Calculated properties

Task: estimate the r²SCAN+rVV10 result for orthorhombic ZnLiCsS₂ (#16).
Answer: density ρ 3.91 g/cm3, E_compound − E_competing phases -47 meV/atom and E_coh 3.41 eV per atom

Q: What does r2SCAN meta-GGA give for monoclinic RhOsHf₂P₂ (#11)?
A: The density ρ is 13.13 g/cm3, the E_compound − E_competing phases is 11 meV/atom, the E_coh is 6.64 eV per atom and the density of states at the Fermi energy is 0.39 per eV per atom.